First-principles data

HSE06 hybrid DFT predicts that Ba2YO6As (Amm2, orthorhombic) has a calculated band gap Eg of 5.00 eV.